DFT (r2SCAN) gives Ag on Ga's site in zinc-blende GaP [F-43m] (net spin 3 μB at charge +1 and 2 μB at charge 0) (remark: the spin is unsure; a lower electronic state was found; one charge would lose its carrier to a band; such energies were too low in their lab check) a vertical photoluminescence energy for electron capture at charge +1 of 1.81 eV. ωB97M-V//ωB97X-D3(BJ) predicts that the gas-phase dissociative ionization e⁻ + MgCpCl → MgCl⁺ + Cp + 2 e⁻ (remark: not checked against measurements) has a 0 K thermochemical limit for the reaction of 11.26 eV.